r2SCAN gives Zn3BeSe4 [P-43m] a lattice thermal conductivity in its best direction at 300 K by the Boltzmann equation in r2SCAN of 15.97 W/(m K). r2SCAN+rVV10 predicts that kochkarite (PbBi4Te7) has a lattice thermal conductivity in its best direction at 300 K by the Boltzmann equation in r2SCAN of 1.54 W/(m K). r2SCAN gives Zr3GeO8 [P-43m] a lattice thermal conductivity in its best direction at 300 K by the Boltzmann equation in r2SCAN of 7.63 W/(m K). r2SCAN+rVV10 gives Ag2MgSiTe4 [I-42m] a lattice thermal conductivity in its best direction at 300 K by the Boltzmann equation in r2SCAN of 1.09 W/(m K). r2SCAN predicts that SrAs2O6 [P6_3/mcm] has a lattice thermal conductivity in its best direction at 300 K by the Boltzmann equation in r2SCAN of 18.81 W/(m K). r2SCAN gives zircon lutetium vanadate a lattice thermal conductivity in its best direction at 300 K by the Boltzmann equation in r2SCAN of 7.77 W/(m K). r2SCAN+rVV10 predicts that Cd2ZnSe3 [Imm2] has a lattice thermal conductivity in its best direction at 300 K by the Boltzmann equation in r2SCAN of 5.53 W/(m K). r2SCAN+rVV10 predicts that Hg2CdZnS4 [I-4] (temperature: 300) has a lattice thermal conductivity in its best direction at 300 K by the Boltzmann equation in r2SCAN of 0.67 W/(m K), a mean lattice thermal conductivity with one isotope of each element at 300 K by the Boltzmann equation in r2SCAN of 0.66 W/(m K), a share of the heat-carrying phonons' scattering that is by four-phonon collisions at 300 K by the Boltzmann equation in r2SCAN of 41.4 %, a free path beyond which half of the heat is carried at 300 K by the Boltzmann equation in r2SCAN of 6.3 nm, a lattice thermal conductivity along a at 300 K by the Boltzmann equation in r2SCAN of 0.64 W/(m K) and a lattice thermal conductivity along b at 300 K by the Boltzmann equation in r2SCAN of 0.64 W/(m K). r2SCAN gives Ag2GaBS4 [I-4] a lattice thermal conductivity in its best direction at 300 K by the Boltzmann equation in r2SCAN of 1.04 W/(m K). r2SCAN predicts that Ba2GaGeP [P2_1/m] has a lattice thermal conductivity in its best direction at 300 K by the Boltzmann equation in r2SCAN of 3.38 W/(m K). r2SCAN+rVV10 predicts that Mo2SeS3 [P3m1] has a lattice thermal conductivity in its best direction at 300 K by the Boltzmann equation in r2SCAN of 82.01 W/(m K) and a rise in the lattice thermal conductivity in r2SCAN with dispersion forces at 300 K with one isotope of each element of 16.1 %. r2SCAN predicts that stannite CZGeS has a lattice thermal conductivity in its best direction at 300 K by the Boltzmann equation in r2SCAN of 9.76 W/(m K) and a rise in the lattice thermal conductivity in r2SCAN at 300 K with one isotope of each element of 1.15 %. r2SCAN gives MgCd7O8 [P3m1] a lattice thermal conductivity in its best direction at 300 K by the Boltzmann equation in r2SCAN of 7.75 W/(m K) and a share of the lattice thermal conductivity in r2SCAN at 300 K that is left in grains of 50 nm of 56.9 %. r2SCAN+rVV10 predicts that SrMg2Bi2 [P-3m1] has a lattice thermal conductivity in its best direction at 300 K by the Boltzmann equation in r2SCAN of 5.71 W/(m K). r2SCAN gives Ag2CdSiS4 [Pc] (temperature: 300) a lattice thermal conductivity in its best direction at 300 K by the Boltzmann equation in r2SCAN of 0.56 W/(m K), a mean lattice thermal conductivity with one isotope of each element at 300 K by the Boltzmann equation in r2SCAN of 0.51 W/(m K), a share of the heat-carrying phonons' scattering that is by four-phonon collisions at 300 K by the Boltzmann equation in r2SCAN of 26.8 %, a free path beyond which half of the heat is carried at 300 K by the Boltzmann equation in r2SCAN of 20.5 nm, a lattice thermal conductivity along a at 300 K by the Boltzmann equation in r2SCAN of 0.48 W/(m K) and a lattice thermal conductivity along b at 300 K by the Boltzmann equation in r2SCAN of 0.48 W/(m K). r2SCAN+rVV10 gives CdGa4As4S [R3m] a lattice thermal conductivity in its best direction at 300 K by the Boltzmann equation in r2SCAN of 18.45 W/(m K).